Formula & Case & Theory & Remark & Result \\
\hline
MoH2Cp2* → MoH2(Cp)* + (Cp)* on Mo(110) precovered with 6.8 O per nm² & periodic surface cell of 1.75 square nanometres & rev-vdW-DF2 & this method missed its lab check on clean surfaces' barriers & apparent activation energy relative to the gas-phase reactant -3.65 eV \\
the reaction Rh(C2H4)2(acac)* → Rh(CH3C(O)CHC(CH2)O)(C2H4)2* + H* on Rh(111) precovered with 6.4 CH3 per nm² & 1.57 nm² cell, acac: acetylacetonate & optB88-vdW//rev-vdW-DF2 & the same calculation in rev-vdW-DF2 missed its lab check on clean surfaces' barriers; the barrier may be too high, as the path starts above the reactants' lowest state; any barrier to entering the layer is left out & apparent activation energy relative to the gas-phase reactant -0.16 eV \\
elementary step Co(CH$_{2}$CHCH$_{2}$)(CO)$_{3}$* → Co(CH$_{2}$CHCH$_{2}$)(CO)$_{2}$* + CO* on CoSi(100) (Co/Si termination) precovered with 6.4 Cl per nm² & periodic surface cell of 1.56 square nanometres & r2SCAN+rVV10//rev-vdW-DF2 & the same calculation in rev-vdW-DF2 missed its lab check on clean surfaces' barriers; the barrier may be too high, as the path starts above the reactants' lowest state; the saddle has no imaginary mode on a rigid slab; the surface itself rearranges; the energy of spin polarization is rev-vdW-DF2's; the layer rearranges into a higher form than its reference, and a lower one may exist; the slab's lower magnetic state isn't used & apparent activation energy relative to the gas-phase reactant 0.22 eV \\
conversion of adsorbed NH$_{3}$ to adsorbed NH$_{2}$ plus adsorbed hydrogen on Ru(10$\bar{1}$5) covered beforehand by 0.6 p-cymene per nm² & 1.69 nm² cell, cymene: p-cymene & rev-vdW-DF2 & this method missed its lab check on clean surfaces' barriers; the barrier may be too high, as the path starts above the reactants' lowest state; the search may have missed a lower arrangement of the layer; any barrier to entering the layer is left out & apparent activation energy relative to the gas-phase reactant -0.35 eV \\
elementary step HI* → H* + I* on the Si-terminated NbSi$_{2}$(10$\bar{1}$2) surface bearing 5.2 pre-adsorbed I per nm² & periodic surface cell of 1.53 square nanometres & RPBE//rev-vdW-DF2 & the surface itself rearranges; any barrier to entering the layer is left out; the saddle is mainly another motion than the bond's breaking & apparent activation energy relative to the gas-phase reactant 0.25 eV \\
reaction Al(dmap)I2* → Al(dmap)I* + I* on Al/Ni-terminated NiAl(110) & dmap: 1-dimethylamino-2-propoxide & r2SCAN+rVV10//rev-vdW-DF2 & the same calculation in rev-vdW-DF2 missed its lab check; the barrier may be too low, as DFT didn't follow the whole path & apparent activation energy relative to the gas-phase reactant -1.87 eV \\
SiHCl$_{3}$* → SiHCl$_{2}$* + Cl* elementary reaction on Si-terminated NiSi$_{2}$ ((111) facet) with an Cl precoverage of 8.7 per nm² & periodic surface cell of 1.15 square nanometres & r2SCAN+rVV10//rev-vdW-DF2 & the same calculation in rev-vdW-DF2 missed its lab check on clean surfaces' barriers; the barrier may be too high, as the path starts above the reactants' lowest state; the surface itself rearranges; the layer rearranges into a higher form than its reference, and a lower one may exist & apparent activation energy relative to the gas-phase reactant 2.82 eV \\
reaction Cu(P(CH3)3)(acac)* → Cu(P(CH3)3)* + acac* on Al-terminated θ-CuAl2(001) precovered with 21.9 Cu per nm² & 1.83 nm² cell, acac: acetylacetonate & RPBE//rev-vdW-DF2 & the saddle has no imaginary mode on a rigid slab; the surface itself rearranges; counts from the reactant's rearranged layer; the layer is metastable & apparent activation energy relative to the gas-phase reactant -0.10 eV \\
the reaction SiH3CH3* → SiH2CH3* + H* on Si-terminated Mo3Si(110) precovered with 7.4 CH3 per nm² & 1.35 nm² cell & optB88-vdW//rev-vdW-DF2 & the same calculation in rev-vdW-DF2 missed its lab check on clean surfaces' barriers; the layer has a lower arrangement that the search missed; the layer rearranges into a higher form than its reference, and a lower one may exist; any barrier to entering the layer is left out & apparent activation energy relative to the gas-phase reactant 0.11 eV \\
surface reaction Si$_{2}$Cl$_{6}$(a) → 2 SiCl$_{3}$(a) on Si-terminated TaSi$_{2}$ (10$\bar{1}$2) precovered with 7.9 Cl per square nanometre & periodic surface cell of 1.53 square nanometres & r2SCAN+rVV10//rev-vdW-DF2 & the same calculation in rev-vdW-DF2 missed its lab check on clean surfaces' barriers; the barrier may be too high, as the path starts above the reactants' lowest state; the surface itself rearranges; counts from the reactant's rearranged layer; the top may be too high, as its layer is in a higher form than the reactant's; may include a further rebuilding of the surface; DFT didn't follow the whole path & apparent activation energy relative to the gas-phase reactant 2.55 eV; ΔE$_{TS}$ relative to the clean surface (gas-phase reference for both) 2.18 eV \\
the reaction Ru(Me-amd)2(CO)2* → Ru(Me-amd)2(CO)* + CO* on Al-terminated RuAl(100) precovered with 1.9 Me-amd per nm² & 1.61 nm² cell, Me-amd: N,N'-dimethylacetamidinate & RPBE//rev-vdW-DF2 & any barrier to entering the layer is left out; DFT didn't follow the whole path & apparent activation energy relative to the gas-phase reactant 2.66 eV \\
(CH$_{3}$)$_{3}$CNH$_{2}$(ad) → CH$_{3}$C(CH$_{2}$)(CH$_{3}$)NH$_{2}$(ad) + H(ad) on Cp/Ir(111) (Cp precoverage 1.9 × 10¹⁴ cm⁻²) & periodic surface cell of 1.61 square nanometres & optB88-vdW//rev-vdW-DF2 & the same calculation in rev-vdW-DF2 missed its lab check on clean surfaces' barriers; the layer has a lower arrangement that the search missed; any barrier to entering the layer is left out & apparent activation energy relative to the gas-phase reactant -0.42 eV \\
reaction Sc(MeCp)3* → Sc(cyclo[C(CH2)CHCHCHCH])(MeCp)2* + H* on Al/Sc-terminated Al3Sc(111) precovered with 3.4 C2H5 per nm² & periodic surface cell of 2.03 square nanometres & optB88-vdW//rev-vdW-DF2 & the same calculation in rev-vdW-DF2 missed its lab check on clean surfaces' barriers; the surface itself rearranges; the layer rearranges into a higher form than its reference, and a lower one may exist; any barrier to entering the layer is left out & apparent activation energy relative to the gas-phase reactant -0.01 eV \\
the reaction Ti(C6H6)2* → Ti(C6H6)* + C6H6* on Si-terminated C54-TiSi2(111) precovered with 1.7 C6H6 per nm² & 1.82 nm² cell & RPBE//rev-vdW-DF2 & the path may rise further; any barrier to entering the layer is left out; only an estimate, as no saddle converged & apparent activation energy relative to the gas-phase reactant 1.12 eV \\
the reaction Co(CH2CHCH2)(CO)3* → Co(CO)3* + CH2CHCH2* on Co/Si-terminated CoSi2(110) & - & optB88-vdW//rev-vdW-DF2 & the same calculation in rev-vdW-DF2 missed its lab check; the path may rise further; only an estimate, as no saddle converged; further bonds break past the saddle & apparent activation energy relative to the gas-phase reactant -0.58 eV \\
Al(C$_{2}$H$_{5}$)$_{3}$(ads) → Al(C$_{2}$H$_{5}$)$_{2}$(ads) + C$_{2}$H$_{5}$(ads) on Al$_{3}$Ti(110) (Al termination, Br precoverage 7.1 nm⁻²) & periodic surface cell of 1.4 square nanometres & optB88-vdW//rev-vdW-DF2 & the same calculation in rev-vdW-DF2 missed its lab check on clean surfaces' barriers; the layer has a lower arrangement that the search missed; the surface itself rearranges; the search may have missed a lower arrangement of the layer; may include a further rebuilding of the surface; only an estimate, as no saddle converged & apparent activation energy relative to the gas-phase reactant 0.55 eV \\
reaction AlH3(N(CH3)3)* → AlH2(N(CH3)3)* + H* on Al/Ir-terminated IrAl(110) precovered with 9.8 F per nm² & periodic surface cell of 1.02 square nanometres & r2SCAN+rVV10//rev-vdW-DF2 & the same calculation in rev-vdW-DF2 missed its lab check on clean surfaces' barriers; the layer has a lower arrangement that the search missed; the surface itself rearranges; counts from the reactant's rearranged layer; the top may be too high, as its layer is in a higher form than the reactant's; the search may have missed a lower arrangement of the layer; may include a further rebuilding of the surface & apparent activation energy relative to the gas-phase reactant -4.99 eV \\
SiH$_{4}$* → SiH$_{3}$* + H* on a RuSi(110) slab (CsCl type, Ru/Si-terminated) with a preadsorbed Cl coverage of 8.2 nm⁻² & periodic surface cell of 0.97 square nanometres & r2SCAN+rVV10//rev-vdW-DF2 & the same calculation in rev-vdW-DF2 missed its lab check on clean surfaces' barriers; the layer has a lower arrangement that the search missed; the surface itself rearranges; the layer rearranges into a higher form than its reference, and a lower one may exist; the search may have missed a lower arrangement of the layer; any barrier to entering the layer is left out & apparent activation energy relative to the gas-phase reactant -0.23 eV \\
dissociation of adsorbed Si$_{3}$H$_{8}$ into adsorbed SiH$_{3}$SiHSiH$_{3}$ and adsorbed H on the Si-terminated (011) surface of MnP-type RhSi (b < a < c setting) precovered with 10.1 F per nm² & periodic surface cell of 1.58 square nanometres & rev-vdW-DF2 & this method missed its lab check on clean surfaces' barriers; the layer has a lower arrangement that the search missed; the surface itself rearranges; counts from the reactant's rearranged layer; the top may be too high, as its layer is in a higher form than the reactant's; may include a further rebuilding of the surface; any barrier to entering the layer is left out; DFT didn't follow the whole path & apparent activation energy relative to the gas-phase reactant -0.86 eV \\
reaction Ti(CH3)2Cp2* → Ti(CH3)Cp2* + CH3* on N/Ti-terminated TiN(100) & - & RPBE//rev-vdW-DF2 & the barrier may be too low, as DFT didn't follow the whole path; the top lies below the separated reactants or products & apparent activation energy relative to the gas-phase reactant 0.57 eV \\
reaction Pt(CH3)2(CO)2* → Pt(CH3)2(CO)* + CO* on Si-terminated PtSi(011) (axes b < a < c) precovered with 17.7 Pt per nm² & periodic surface cell of 1.58 square nanometres & r2SCAN+rVV10//rev-vdW-DF2 & the same calculation in rev-vdW-DF2 missed its lab check on clean surfaces' barriers & apparent activation energy relative to the gas-phase reactant -2.67 eV \\